A Si atom (in C6H15O3Si; bonded to 3 O, and to O of the surface) of the adsorbed product of the step O-H* + Si(OEt)4 → O-Si(OEt)3* + EtOH on a-SiO2 with OH coverage of 4.1 nm⁻² (areal coverage of 0.69 per square nanometer) was studied in HSE06 ΔSCF on r2SCAN+rVV10 geometries (remark: its lab check passed, but had no case like this; one small patch, and a learned potential made the glass; the surface is metastable, as it has a lower form; the product may have lower forms), where its core-level Si 2p3/2 binding energy (from the vacuum level of the adsorbate-free surface, calibrated to one measured line) equals 108.11 eV and its core-level Si 2p3/2 binding-energy shift (relative to the substrate's own line) equals -0.80 eV.

Within r2SCAN ΔSCF on r2SCAN+rVV10 geometries, a C atom (in C3H10NSi; bonded to 3 H and Si; one of 3 alike) of reacted SiMe3(NHSiMe3) (split into C3H9Si (on Si) and C3H10NSi (on Si)) on clean Si(100)-p(2×2) with buckled dimers (areal coverage of 0.85 per square nanometer) (remark: not checked against measurements; other products may be lower) is found to have a core-level C 1s binding-energy shift (relative to C bonded to 3 H and Si in gaseous SiMe3(NHSiMe3)) of -0.71 eV, an initial-state part of the C 1s shift (relative to C bonded to 3 H and Si in gaseous SiMe3(NHSiMe3)) of 0.67 eV and a final-state (screening) part of the C 1s shift (relative to C bonded to 3 H and Si in gaseous SiMe3(NHSiMe3)) of -1.38 eV.

Within RPBE//r2SCAN+rVV10, the reaction Al* + 3 F* + 2 Sn(acac)2(g) → Al vacancy + AlF(acac)2(g) + 2 SnF(acac)(g) at a top Al atom (originally bonded to 3 O and 3 F) on α-Al2O3(0001) slab with a fluorinated surface holding 15.3 F per nm² (1.37 nm² slab cell) (remark: r2SCAN+rVV10 missed its lab check on which materials etch) is found to have an overall reaction energy per atom removed of 0.80 eV.

Within r2SCAN+rVV10, the reaction MoCl5 → MoCl4* + Cl* at a full inhibitor layer of isopropanol (bound by iPrOH → C3H7O* + ½ H2; 3.9 per nm²), less one molecule per cell, on bare Mo(110) (1.54 nm² cell) (remark: an unconfirmed saddle; the inhibitors move aside, over an unknown barrier) is found to have a Bader charge of the reacting Cl atom at the transition state of -0.66 e.

the gas-phase reaction AsCl3 + HF → AsFCl2 + HCl was studied in ωB97M(2)//PBE0-D3(BJ) (remark: not checked against measurements; the barrier from the reactants' complex may be much higher), where its activation enthalpy at 298 K (one step, from separated reactants) equals 108.9 kJ/mol.

the P–Sb pair (neutral atoms, isolated) (lowest-energy state found, classical scattering from the repulsive branch, as a function of c.m. collision energy) was studied in scalar-relativistic LDA (remark: not checked against measurements; the basis may hold a barely bound electron too tightly), where its momentum-transfer cross section (at 3000 eV) equals 0.613 Å².

Within ωB97M-V/SMD//B3LYP-D4 with 12 explicit outer waters plus a DLPNO-CCSD(T) correction found without them, the reaction [NbOCl(OH)2(H2O)2](aq) ⇌ [NbOCl(OH)3(H2O)]⁻(aq) + H⁺(aq) (remark: the same calculation in ωB97M-V/SMD missed its lab check; the method's mean absolute error on like measurements is 1.9 log units) is found to have a pKa at 25 °C of 3.2.

Within HSE06 on r2SCAN geometries, an O atom (bonded to 4 In; 3.56 Å from the defect) at an O vacancy holding one H (charge +1; as H on metal; the missing O was bonded to 4 In; nearest metals In at 2.2 Å, In at 2.2 Å, In at 2.5 Å, In at 3.1 Å and Zn at 3.4 Å) in amorphous In-Ga-Zn-O (In:Ga:Zn = 10:1:1) (remark: such values missed their lab check; a learned potential made the glass; the sign means little, as η is near 1) is found to have a quadrupole coupling C_Q of ¹⁷O of 2.26 MHz.

Within HSE06 + Boltzmann transport with a constant mean free path, LaAl2Ge2 (space group P-3m1) (r²SCAN geometry) (remark: the same calculation in r2SCAN missed its lab check; so anisotropic that a polycrystal's value can lie far from the mean) is found to have an apparent carrier density from the size of the mean Hall coefficient at 295 K of 1.12 ×10²² cm⁻³ and a Hall mobility at 295 K per nm of mean free path of 3.00 cm²/(V s).

Mo2N (space group I41/amd) was studied in PBEsol + non-self-consistent spin-orbit coupling on rescaled r2SCAN geometries, where its bulk density of states at the Fermi level equals 0.723 states/(eV atom).

Within r2SCAN+rVV10, initially unpassivated TiN(100) with chlorine adsorbed to an areal density of 11.2 atoms/nm² (0.71 nm² slab cell) (remark: a rebuilt layer, which a real surface needn't reach) is found to have a work function of 6.14 eV and a change in work function from the unmodified surface of 3.33 eV.

a shorted parallel-plate capacitor made of (0001)-oriented WZ AlN and (111)-oriented, silicon-terminated NiSi2 electrodes (8 cation planes thick, fluorite-type NiSi2 strained to fit the film, abrupt single-domain model, at the interface that the polarization points toward) was studied in r2SCAN+rVV10 (remark: not checked against measurements; the electrode is strained by up to 5.8%; an electrode reconstructed), where its distance from the film's outermost cations to the electrode's first plane equals 2.37 Å, its buckling of the electrode's first plane equals 0.02 Å, its Bader charge of the nearer half of the electrode equals -5.86 e/nm², its mean Bader charge of the film's outermost N equals -2.39 e and its greatest height of the film's N beyond its outermost cations equals -0.61 Å.

Within r2SCAN-D4//ωB97M-V, the gas-phase reaction In(iPr-fmd)3 + H2O → In(OH)(iPr-fmd)2 + HiPr-fmd (iPr-fmd: N,N'-diisopropylformamidinato) (remark: not checked against measurements; the saddle lies below the separated products; the reactants first form a complex; the barrier from the reactants' complex may be much higher) is found to have an activation enthalpy at 298 K (one step, from separated reactants) of -47.4 kJ/mol.

the Cl_O defect in a-In-Ga-Zn-O with a cation ratio of In:Ga:Zn = 1:1:4 (at an O site with original bond lengths of 1.85 and 1.85 Å (Ga–O) and 1.92 Å (Zn–O), EF at the CBM, relative to ½Cl2 and ½O2) was studied in DD-PBE0 (remark: a learned potential made the glass; not checked against measurements; one site in one model), where its formation energy (charge +1) equals 2.81 eV.

An O atom (bonded to 1 In and 2 Ga; 2.91 Å from the defect) at an O vacancy holding one H (charge -1; as H on metal; the missing O was bonded to 4 In; nearest metals Ga at 1.6 Å, In at 2.2 Å, In at 2.3 Å, In at 2.6 Å and In at 3.7 Å) in amorphous oxide of In and Ga in the atomic ratio 3:1 was studied in r2SCAN (remark: not checked against measurements; a learned potential made the glass; it may ionize in a larger cell; metals trap two of the electrons, and in HSE06 such forms are almost never as stable as charge +1; without the cell's charged background, about 0.2 eV higher per unit of positive charge; with the core hole its sign may differ), where its initial-state O 1s binding-energy shift (relative to its element's mean in the defect-free film) equals -0.33 eV and its initial-state O 1s binding-energy shift (relative to the same atom without the defect) equals -0.13 eV.

flat (100) face of LaSi2 in the ThSi2 structure, with no adatoms or overlayer (p(1×1) cell) was studied in PBEsol + Boltzmann transport (remark: the same calculation in r2SCAN missed its lab check on pure metals; a lower electronic state was found but not used), where its diffuseness 1 - p of electron scattering (share of drift momentum lost, 0 if specular) equals 0.478, its added resistivity times thickness per surface of a thick film (averaged over current directions) equals 12.80 μΩ cm nm, its added resistivity times thickness per surface of a thick film (current along [010]) equals 8.32 μΩ cm nm, its added resistivity times thickness per surface of a thick film (current along [001]) equals 17.25 μΩ cm nm, its diffuseness 1 - p of electron scattering (share of drift momentum lost, 0 if specular) (before relaxation) equals 0.513 and its added resistivity times thickness per surface of a thick film (if it were fully diffuse) equals 26.77 μΩ cm nm.